Simulation summary

[PBEsol on HSE06 geometries] HfO₂/SiO₂ on s-Si₀.₅Ge₀.₅(001) (pseudomorphic to Si), interstitial H (charge -1; 7.2 Å into the Si0.5Ge0.5 from the Si0.5Ge0.5/SiO2 interface at the channel's upper face; nearest its centre are H at 0.0 Å, Si at 1.6 Å and Si at 2.3 Å) in a stack (remark: atoms' shifts narrowly missed their lab check; one small model of the interface; the alloy is an ordered stand-in): defect-induced Ge 2p core-level binding-energy shift without final-state effects, for an individual atom 4.5 Å from the defect centre = -0.17 eV, defect-induced Si 2p core-level binding energy shift (initial-state approximation, single atom at 4.5 Å from the defect centre, lower-valued of 2 groups there) = -0.24 eV, defect-induced initial-state Si 2p binding-energy shift for one atom 4.5 Å from the defect center (higher-valued of 2 site types at that distance) = -0.18 eV
[PBEsol on HSE06 geometries] fully strained Si₀.₅Ge₀.₅ on Si(001), interstitial H (charge -1; 0.5 Å into the Si from the interface; nearest its centre are H at 0.0 Å, Si at 1.6 Å and Si at 2.5 Å) in a stack (remark: atoms' shifts narrowly missed their lab check; one small model of the interface): defect-induced Ge 2p core-level binding-energy shift without final-state effects, for an individual atom 4.2 Å from the defect centre = -0.52 eV, average initial-state Ge 2p BE shift due to the defect for 2 atoms 4.4 Å from its center = -0.18 eV, average initial-state Si 2p BE shift due to the defect for 2 atoms 4.4 Å from its center = -0.21 eV, defect-induced Si 2p core-level binding-energy shift without final-state effects, for an individual atom 4.5 Å from the defect centre = -0.21 eV